Simulation summary

## Cu3Mg2SbO6 (space group C2/m, no. 12)
the study of doping limits (r2SCAN, against HSE06's band edges) results
p-type doping limit relative to the valence band maximum: -0.91 eV

## In14AlSb3As12 (space group P1, no. 1)
the study of doping limits (r2SCAN, against HSE06's band edges) results
p-type doping limit relative to the valence band maximum: -0.38 eV
n-type dopability limit below the conduction-band minimum (CBM): -1.06 eV

## KNbSe2 (space group P6_3/mmc, no. 194)
the study of doping limits (r2SCAN+rVV10, against HSE06's band edges) results
p-type doping limit relative to the valence band maximum: -2.65 eV
n-type dopability limit below the conduction-band minimum (CBM): 1.45 eV

## CaB2C2 (space group I4/mcm, no. 140)
the study of doping limits (r2SCAN, against HSE06's band edges) results
p-type doping limit relative to the valence band maximum: -0.24 eV
n-type dopability limit below the conduction-band minimum (CBM): -1.97 eV

## Mg2SnGeN4 (space group Pc, no. 7)
the study of doping limits (r2SCAN, against HSE06's band edges) results
p-type doping limit relative to the valence band maximum: 1.18 eV
n-type dopability limit below the conduction-band minimum (CBM): 0.16 eV

## Ba2LuInTe5 (space group Cmc2_1, no. 36)
the study of doping limits (r2SCAN+rVV10, against HSE06's band edges) results
p-type doping limit relative to the valence band maximum: -0.32 eV
n-type dopability limit below the conduction-band minimum (CBM): -0.04 eV

## IrSiS (space group P2_1/c, no. 14)
the study of doping limits (r2SCAN+rVV10, against HSE06's band edges) results
p-type doping limit relative to the valence band maximum: 0.18 eV
n-type dopability limit below the conduction-band minimum (CBM): -0.41 eV
larger of the n-type and p-type doping limits: 0.18 eV

## Nd2Se3 (space group Pnma)
the study of doping limits (r2SCAN, against HSE06's band edges) results
p-type doping limit relative to the valence band maximum: -0.08 eV
n-type dopability limit below the conduction-band minimum (CBM): -1.29 eV